Simulation summary

According to r2SCAN, Sr3Hf2SnO9 in P4/mmm has a calculated band gap of 3.78 eV.
At the PBEsol level, HgGa5 in P-6m2, #187 shows a volume of 19.0 Å³ per atom.
According to PBE, monoclinic Ga2Se3 (-1.5% (100) biaxial strain, out-of-plane dimension fixed) has a mean distance to the nearest neighbour of 2.417 Å, a shortest distance from Se to its first shell of neighbours of 2.373 Å and a longest distance from Se to its first shell of neighbours of 2.503 Å.
At the PET-OMAD-S (machine-learned potential) level, epsilon-TiH2 in I4/mmm, #139 ((001) in-plane biaxial strain of +1.6%) shows an energy relative to the unstrained cell of 1.055 meV/atom and a mean in-plane stress, positive in tension of 2.000 GPa.
According to PBE, LiMn3Fe2O8 in R3m, #160 (under 6 GPa) has a density of states within about 0.4 eV of the Fermi level of 0.497 states/eV per atom, a spin polarisation near the Fermi level of -96.13 % and a largest spin moment on one atom of 3.078 μB.
According to PBE, ScBN2 in P4/mmm, #123 has a lowest optical phonon at the zone centre (negative if imaginary) of -742.7 cm⁻¹.
At the PBE+D3(BJ) level, CdPtBr6 in R-3m, #166 (remark: doubtful) shows a mean electron mass of 0.27 electron masses.
According to rev-vdW-DF2, Sc2InGaO6 in P-3m1 (remark: doubtful: it includes the strain energy of another functional's geometry) has an energy of formation of -2.65 eV per atom.